Computed values

Q: What does r²SCANh give for Ba2 O6 Ta1 Tl1 [Fm-3m] (-0.8% axial strain in the [001] direction)?
A: The calculated smallest direct gap is 4.065 eV, the energy relative to the unstrained cell is 0.666 meV/atom and the uniaxial stress, positive in tension is -1.475 GPa.

Q: What does hybrid DFT (HSE06) give for CsKF2 [R-3m] (on the lattice of RbKF2)?
A: The calculated smallest direct gap is 8.023 eV.

Task: estimate the HSE06+D3(BJ) result for AlTe [R3m] (at 8 GPa).
Answer: calculated smallest direct gap 2.786 eV

Task: estimate the hybrid DFT (HSE06) result for Na2 Nb1 O6 Ta1 [Imm2].
Answer: calculated smallest direct gap 3.671 eV

Task: estimate the DD-r²SCANH result for ScLuO3 [P-6m2].
Answer: calculated smallest direct gap 4.960 eV

Q: What does r²SCANh give for rhombohedral KNbO3?
A: The calculated smallest direct gap is 4.460 eV.

Q: What does revTPSS give for In2 O5 Se1 Sr3 [P4/mmm] (same cell size and shape as Ba3In2O5Se) (remark: doubtful: the gap is so narrow that the bands may be crossed or inverted)?
A: The calculated smallest direct gap is 0.188 eV.

Q: What does SCAN+rVV10 give for Al3 O6 Y1 [R3] (+0.75% axial strain in the [0001] direction)?
A: The calculated smallest direct gap is 5.918 eV.

Task: estimate the HISS result for downeyite (SeO2).
Answer: calculated smallest direct gap 6.128 eV

Q: What does r²SCANh give for YKSe2 [P-3m1]?
A: The calculated smallest direct gap is 3.511 eV.

Q: What does HISS give for Ag2 S3 Si1 [Cmc21]?
A: The calculated smallest direct gap is 3.303 eV.

Task: estimate the hybrid DFT (HSE06) result for Ba2 F6 Mg1 [I4/mmm].
Answer: calculated smallest direct gap 9.046 eV

Q: What does ωB97X give for Hg4 Mg2 S1 Se5 [Cm]?
A: The calculated smallest direct gap is 5.364 eV.

Q: What does hybrid DFT (HSE06) give for Al1 Cu1 Sn1 Te4 [I-4]?
A: The calculated smallest direct gap is 1.298 eV.

Task: estimate the DFT-PBEsol result for SrMgS2O8 [R-3] (+1.5% biaxial strain in the (0001) plane).
Answer: calculated smallest direct gap 6.064 eV

Task: estimate the r²SCAN0 result for Cd1 Cs2 Mg1 Se6 Y2 [Amm2].
Answer: calculated smallest direct gap 4.412 eV

Task: estimate the B3LYP+SOC result for pyrochlore Ca2Ta2O7 (under uniaxial strain of -4.5% in the [111] direction, other dimensions fixed).
Answer: calculated smallest direct gap 3.970 eV, energy relative to the unstrained cell 27.67 meV/atom and uniaxial stress, positive in tension -15.36 GPa

Task: estimate the TPSSh result for Cd1 Mg3 O6 Zn2 [P3m1].
Answer: calculated smallest direct gap 1.415 eV

Q: What does hybrid DFT (HSE06) give for Ag2 Bi2 Na3 Rb1 [Pm]?
A: The calculated smallest direct gap is 0.884 eV.

Task: estimate the LC-ωPBE result for Y2C3N6 [C2/m] (-1.2% biaxial strain in the (001) plane).
Answer: calculated smallest direct gap 8.932 eV, energy relative to the unstrained cell 2.071 meV/atom and mean in-plane stress, positive in tension -2.230 GPa

Q: What does DFT (LDA) give for SrMg2P2 [P-3m1]?
A: The calculated smallest direct gap is 2.151 eV.

Task: estimate the HSE12 result for Al1 Au1 S2 [P3m1].
Answer: calculated smallest direct gap 2.777 eV

Q: What does hybrid DFT (HSE06) give for Ru2 Sn1 Ti1 [Fm-3m] (same cell size and shape as ZrRu2Sn)?
A: The calculated smallest direct gap is 0.709 eV.

Q: What does HSEsol give for MgCd3SeTe3 [P3m1] (+0.75% uniaxial strain along [11-20])?
A: The calculated smallest direct gap is 1.344 eV, the energy relative to the unstrained cell is 0.235 meV/atom and the uniaxial stress, positive in tension is 0.308 GPa.